Calculated properties

LAK with a full core hole on r²SCAN geometries gives an O atom (neighbours Zn at 1.90 Å (which has 5 O), In at 2.01 Å (4 O), In at 2.03 Å (5 O)) in underdense amorphous InGaZnO₄ of density 4.75 g/cm³ (defect-free, quenched sample 2, 1 eV broadening, energy scale calibrated to ZnO's measured peak) (remark: not checked against measurements; a learned potential made the glass) a peak cross-section of the O K-edge absorption (1st of 3 peaks) of 1.01 Mb, a peak cross-section of the O K-edge absorption (2nd of 3 peaks) of 0.67 Mb and a peak cross-section of the O K-edge absorption (3rd of 3 peaks) of 0.69 Mb.